First-principles data

Q: What does r2SCAN give for SrCa$_2$Ag$_2$Sn$_2$ (space group R$\bar{3}$m)?
A: The ⟨q$_{Bader}$⟩(Sr) is 1.43 e, the ⟨q$_{Bader}$⟩(Ca) is 1.31 e, the ⟨q$_{Bader}$⟩(Ag) is -0.70 e and the ⟨q$_{Bader}$⟩(Sn) is -1.33 e.